Q: What does r2SCAN+rVV10 give for triclinic OsKH$_2$Br$_8$ in #2?
A: The Neel temperature is 64 K, the mean field temperature is 118 K, the Curie Weiss temperature is -132 K, the magnon bandwidth is 22 meV, the fastest magnon speed is 16 km/s and the slowest magnon speed is 3.7 km/s.

Q: What does r²SCAN give for orthorhombic Ni$_8$Si$_2$P in #71?
A: The interband ε2 (0.5 eV) is 78, the interband ε2 (0.75 eV) is 60, the interband ε2 (1 eV) is 43, the interband ε2 (1.25 eV) is 36, the interband ε2 (1.5 eV) is 29 and the interband ε2 (2 eV) is 18.

Task: estimate the r²SCAN result for orthorhombic RhBa$_4$SbO$_8$ in #65.
Answer: electrons per atom (filled shells, Ba 5p) 5.9, band centre from the valence band top (filled shells, Ba 5p) -11.90 eV, electrons per atom (filled shells, Rh 4d) 7.3, band centre from the valence band top (filled shells, Rh 4d) -2.25 eV, electrons per atom (filled shells, Sb 5s) 0.7 and band centre from the valence band top (filled shells, Sb 5s) -9.39 eV

Q: What does r²SCAN give for tetragonal AlZn$_4$Pd$_3$La$_2$ in #115?
A: The mean Bader basin volume (La) is 22.3 Å³, the mean Bader basin volume (Pd) is 22.8 Å³, the mean Bader basin volume (Zn) is 16.8 Å³ and the mean Bader basin volume (Al) is 13.8 Å³.

Q: What does r²SCAN give for monoclinic NaP$_4$N$_7$ in #15?
A: The energy above hull is 0.0 meV/atom, the cohesive energy is 4.62 eV/atom and the density is 3.08 g/cm³.

Q: What does r2SCAN+U give for Ba2BiCoO6 in I4/mmm?
A: The mean Bader charge (Ba) is 1.59 e, the mean Bader charge (Bi) is 2.52 e, the mean Bader charge (Co) is 1.75 e and the mean Bader charge (O) is -1.24 e.

Task: estimate the r2SCAN+rVV10 result for monoclinic UY$_2$Na$_2$Te$_6$ in #12.
Answer: mean electron mass 4.60 electron masses

Task: estimate the r2SCAN+rVV10 result for Y3AgS in Pnma.
Answer: states at the Fermi level per eV per atom of its element (Y 4d) 0.77, states at the Fermi level per eV per atom of its element (Ag 4d) 0.048 and states at the Fermi level per eV per atom of its element (S 3p) 0.047